Within r2SCAN+D3(BJ), titanium trichloride (#148) (at 3 GPa) is found to have a net spin moment of 0.2 μB per atom.
Within LDA, TaPd2Pt (#123) is found to have a V/N of 15 Å3/atom.